DFT results

RPBE run on La3Pd4 [R-3], (14-50) surface (remark: on (14−50)) finished: Ea(O2(g) dissociative adsorption, RPBE) = 0.00 eV
the study of a molecule's splitting in DFT (RPBE, on a path from the gas that only a learned potential relaxed) run on HfCu (010) [Cmcm, No. 63] (remark: on (010)) finished: Ea(O2(g) dissociative adsorption, RPBE) = 0.00 eV